At the ωB97M-V/SMD//B3LYP-D4 level, the aqueous cleavage of the Ge-Si bond of GeH2-Si on an edge of a ten-atom cage cut from silicon and capped with H, as on a (100) face, with Si elsewhere (a cluster model of SiGe) by water (pure water, 3 explicit water molecules added, direct reaction, no adduct formed) (remark: this method missed its lab check) shows a relative electronic energy of the pre-reactive complex (separated reactants set to zero) of -24.0 kJ mol⁻¹, an electronic energy of intermediate IM (target bond cleaved, entering group bonded to the central atom) measured from the separated-reactant limit of 125.1 kJ mol⁻¹, a second-step (H transfer) transition-state electronic energy relative to the reactants at infinite separation of 131.4 kJ mol⁻¹ and an electronic energy of the post-reactive complex measured from the reactants at infinite separation of 5.1 kJ mol⁻¹.
According to HSE06-D3(BJ)//r2SCAN+rVV10, the etch step (*O)3Si(CH3) + HF(g) + H2O(g) → (*O)3SiF + CH4(g) + H2O(g) (HF replacing CH3, with H2O as the proton's relay) on low-cristobalite SiO2(101) with 4.9 Si–CH3 per square nanometre (1.63 nm² surface cell) has a vacuum-aligned lowest unoccupied level of the product slab, free of gaseous products of -0.78 eV.
According to rev-vdW-DF2, the decomposition of surface-bound SiHCl3 to surface-bound SiHCl2 and Cl on Si-terminated NbSi2(10-12) bearing an Cl precoverage of 9.1 per nm² (surface cell area 1.53 nm²) (remark: this method missed its lab check on clean surfaces' barriers; the surface itself rearranges; the layer rearranges into a lower form than its reference; an adsorbed state may be short-lived; the layer has a lower arrangement that the search missed; counts from the reactant's rearranged layer; the top may be too high, as its layer is in a higher form than the reactant's; the search may have missed a lower arrangement of the layer; may include a further rebuilding of the surface) has a forward activation barrier from the adsorbed reactant of 2.17 eV.
According to r2SCAN+rVV10, a gain peak (mostly the C-H stretch of CH3 bonded to C) in the infrared difference spectrum (after less before, reacting groups only, field normal to the surface, 20 cm-1 line width) of the step ZnEt2 → ZnEt* + Et* on adsorbate-free Mo(110) (cell area 1.1 nm²) (remark: such values missed their lab check in r2SCAN+rVV10; the product may have lower forms) has a wave number (harmonic) of 2348 1/cm.